Calculated properties

According to r2SCAN ΔSCF on r2SCAN+rVV10 geometries, a C atom (bonded to 2 H and 2 C; C-C 1.51 to 1.52 Å) of intact adsorbed BuSH on 0.5 ML O(3-fold hollow)/Mo(110)-(2×1) (coverage 0.89 per nm²) (remark: not checked against measurements; at best metastable, as a reacted form is lower) has a core-level C 1s binding-energy shift (relative to C bonded to 2 H and 2 C in gaseous BuSH, 1.52 and 1.53 Å from its heavy neighbours, after adding the adsorbate-free surface's work function) of -0.81 eV, an initial-state part of the C 1s shift (relative to C bonded to 2 H and 2 C in gaseous BuSH, 1.52 and 1.53 Å from its heavy neighbours, after adding the adsorbate-free surface's work function) of 1.36 eV and a final-state (screening) part of the C 1s shift (relative to C bonded to 2 H and 2 C in gaseous BuSH, 1.52 and 1.53 Å from its heavy neighbours, after adding the adsorbate-free surface's work function) of -2.17 eV. According to RPBE ΔSCF on r2SCAN+rVV10 geometries, a C atom (in C6H5CoO; bonded to H, 2 C and Co; one of 5 alike) of the adsorbed product of the step CoCp(CO)2 → Co(C5H5)(CO)* + CO* on bare Ir(111) (coverage 0.98 per nm²) (remark: not checked against measurements; the product may have lower forms) has a core-level C 1s binding-energy shift (relative to C bonded to H, 2 C and Co in gaseous CoCp(CO)2, after adding the adsorbate-free surface's work function) of -1.25 eV.